Calculated properties

Q: What does RPBE on r2SCAN geometries give for one impact of a neutral 25 eV Ar atom on (100)-oriented Si slab with a 2×1 reconstruction and every dimer atom singly terminated by H (along the normal, straight-in line passing 0.35 Å from H (z = +1.4 Å) and 0.28 Å from Si (z = 0), z from the top, slab at 0 K) (remark: not checked against measurements; not converged with the k-mesh; one trajectory, not a mean)?
A: The energy of the relaxed post-impact slab and all outgoing species at rest, relative to the initial slab plus the isolated projectile is 7.25 eV.